r²SCAN run on Σ11 (441)/(-2-25)[1-10] asymmetric tilt grain boundary in rock-salt TiN finished: nearest-neighbour N–N spacing (minimum) = 2.53 Å, smallest distance between an nitrogen atom and any titanium atom = 1.90 Å, nearest-neighbour Ti–Ti spacing (minimum) = 2.73 Å
harmonic transition-state theory on optB88-vdW//rev-vdW-DF2 run on reaction TiBr4* + Si* → TiBr3* + SiBr* on Si/Ti-terminated C54-TiSi2(131) (axes a < b < c) (remark: the same calculation in rev-vdW-DF2 missed its lab check on barriers) finished: base-10 logarithm of the per-site forward rate constant in s⁻¹ at 200 °C and unit coverages = 1.6, base-10 logarithm of the per-site forward rate constant in s⁻¹ at 300 °C and unit coverages = 3.6, base-10 logarithm of the per-site forward rate constant in s⁻¹ at 400 °C and unit coverages = 5.0, 300 °C reverse rate constant per site at unit coverages, log10(k/s⁻¹) = 6.5
r²SCAN run on monoclinic zirconium oxide, point defect Ca_Zr, M_tot = 1 μ_B at q = -1, M_tot = 0 μ_B at q = -2 (remark: one charge is never the lowest (negative U); the host also self-traps holes; such energies were too low in their lab check) finished: Franck-Condon photoionization energy for hole release from charge -1 = 1.16 eV
ωB97M-V//PBE0-D3(BJ) run on gas-phase reaction PMe2(NiPr2) → PMe2 + NiPr2 (remark: not checked against measurements) finished: BDE at 298 K = 291.4 kJ mol⁻¹, free energy change ΔG for the reaction at 298 K, 1 bar = 231 kJ mol⁻¹, free energy change ΔG for the reaction at 500 K, 1 bar = 189 kJ mol⁻¹, free energy change ΔG for the reaction at 700 K, 1 bar = 148 kJ mol⁻¹
transition-state theory on RPBE//r2SCAN+rVV10 run on H-covered Si(001)-2×1 with rebonded SB steps, reaction GeH4(g) + H* → GeH3* + H2(g) (exchange with a surface group; the molecule's Ge atom gives one of its own H atoms to the leaving group, and takes the surface's) at a surface Si atom that is rebonded to a step, 4.73 nm² cell (remark: not checked against measurements) finished: log rate (base 10, s⁻¹ per free site) with the gas at 1 Torr as the initial state, at 400 °C = -11.0, log rate (base 10, s⁻¹ per free site) with the gas at 1 Torr as the initial state, at 600 °C = -7.2, log rate (base 10, s⁻¹ per free site) with the gas at 1 Torr as the initial state, at 800 °C = -4.8, log rate (base 10, s⁻¹ per free site) with the gas at 1 Torr as the initial state, at 1000 °C = -3.1
HSE06 run on hexagonal lanthanum(III) oxide (space group P-3m1), nearest-neighbor Al_La–V_O pair, energetically preferred configuration in each charge state (remark: not checked against measurements) finished: V_rel (q = 0) = -0.8 Å^3, dE_f/dε for biaxial strain in the (001) plane, tension positive, q = 0 = 180 meV/%, strain sensitivity of the defect formation energy under [100] uniaxial tensile stress, signed minimum over orientations (q = 0) = 26 meV/%, strain derivative of the defect formation energy for uniaxial stress along [100] (tensile strain positive), charge state 0, maximum over defect orientations = 40 meV/%
r²SCAN run on clean GaP(110) surface, recoil ejection of P from the surface, P bonded to 3 Ga atoms of the slab and 0.01 Å lower than the highest atom, initial velocity along the outward normal, 1.25 nm² supercell, T = 0 K (remark: not checked against measurements) finished: energy to remove a neutral P atom to infinity without relaxation = 6.26 eV
r²SCAN run on N occupying the oxygen site in amorphous 5:1:3 In-Ga-Zn oxide, at the oxygen site bound to zinc at 1.90 and 2.10 Å and to indium at 2.11 and 2.15 Å prior to defect formation (remark: a learned potential made the glass; not checked against measurements, and a related check on crystals missed; one site in one model) finished: energy of reaction of ½N2 with the oxygen vacancy of charge 0 to give a filled site of charge -1 (Fermi level at the bottom of the conduction band, negative if energetically favourable) = 0.92 eV, energy of reaction of ½N2 with the oxygen vacancy of charge +2 to give a filled site of charge -1 (Fermi level at the bottom of the conduction band, negative if energetically favourable) = 1.14 eV